Calculated properties

Pd9Mg2Zn (P-3m1)
functional: r2SCAN-L
volume: 15.3 Å³/atom

orthorhombic Co2 Fe1 Mn1 Ni8 (#42)
functional: rev-vdW-DF2
remark: doubtful: it includes the strain energy of another functional's geometry
energy of mixing from FeCoNi4 and MnCoNi4 in the Pmm2 structure: -3.303 meV/atom

Pd2PtSn (P4/mmm), -4.5% biaxial strain in the (001) plane
functional: HSE06
theoretical band gap: 0.00 eV

orthorhombic C4 Hf1 Ta3 (#65)
functional: HSE06
bulk modulus: 326 GPa

monoclinic Ba2 Ga2 O6 Sr1 (#12)
functional: r2SCAN
mean distance from the Ga site to its 3 nearest neighbours: 1.777 Å

CsPbO6I (P312), on the lattice of CsGeO6I
functional: PBE0+SOC
lowest optical phonon at the zone centre (negative if imaginary): 40.72 cm⁻¹

scheelite-type YVO4 (#88)
functional: LDA
formation energy: -3.33 eV/atom

ZrVBr6 (P-31m), at 4.5 GPa
functional: LDA+U
magnetic moment: 0.00 μB/atom

trigonal Ag2 Na1 Te2 Tl1 (#164)
functional: r2SCAN
density: 6.816 g/cm³
mean distance to the nearest neighbour: 3.002 Å
lattice constant a: 4.772 Å
lattice constant c: 8.626 Å
mean distance from the Ag site to its 3 nearest neighbours: 2.755 Å

tetragonal Ba2 F1 In1 O3 (#129)
functional: r2SCAN
lowest optical phonon at the zone centre (negative if imaginary): 41.64 cm⁻¹

rhombohedral Bi1 Cs1 S2 (#166)
functional: vdW-DF2
formation energy: -1.08 eV/atom

monoclinic Ca2 Ge1 O8 Si1 Sr2 (#5)
functional: PBEsol
volume: 14.3 Å³/atom

Sr2Pd2Ag (Immm), +2.25% shear strain between [010] and [100]
functional: MACE-MPA-0 (machine-learned potential)
energy relative to the unstrained cell: 1.166 meV/atom
shear stress: 0.662 GPa

monoclinic As1 Br4 I1 Sn4 (#8)
functional: r2SCAN
hole mass (harmonic mean over directions): 0.191 m_e
highest zone-centre vibration of the computed cell: 161.8 cm⁻¹
energy of mixing from Sn4AsI5 and Sn4AsBr5 in the C2/m structure: -0.078 meV/atom

monoclinic Ca3 Pb1 Sn2 Te6 (#12)
functional: SevenNet-0 (machine-learned potential)
formation energy: -0.99 eV/atom

cubic Rb3 Se4 V1 (#217)
functional: LDA
hole mass (harmonic mean over directions): 0.938 m_e

cubic Cd1 H6 Ir1 Na1 (#216)
functional: PBEsol
lowest optical phonon at the zone centre (negative if imaginary): 70.09 cm⁻¹
mean electronic relative permittivity: 5.176
long-wavelength refractive index (mean over directions): 2.275
birefringence (extraordinary less ordinary index): 0.000

Cs4Pt2S2TeSe (Cm), at 4 GPa
functional: r2SCAN+D3(BJ)-ATM
mean electronic relative permittivity: 5.973
long-wavelength refractive index (mean over directions): 2.444

Sr6PbO8 (Fm-3m)
functional: MACE-MPA-0 (machine-learned potential)
remark: without LO-TO splitting
highest zone-center phonon: 501 cm-1

tetragonal H2 S1 Sr2 (#139)
functional: N12
volume: 18.3 Å³/atom

CaPd2GeSi (I4mm)
functional: PBEsol
lowest optical phonon at the zone centre (negative if imaginary): 104.9 cm⁻¹
resistivity from phonons at 300 K (in the basal plane): 23.65 μΩ cm
resistivity from phonons at 300 K (along c): 16.71 μΩ cm
electron-phonon coupling constant λ: 0.480
electrons' mean free path at 300 K: 5.970 nm

AuGaSSe (P63mc)
functional: HSE06+D3(BJ)
remark: without LO-TO splitting
highest zone-center phonon: 325 cm-1

tetragonal Ag2 Ca1 Ge2 (#139), +2% axial strain along [110] at fixed cross-section
functional: PET-MAD-S 1.6 (machine-learned potential)
lowest optical phonon at the zone centre (negative if imaginary): 55.24 cm⁻¹

Hf2SiGe (Amm2)
functional: PBEsol
formation energy: -0.79 eV/atom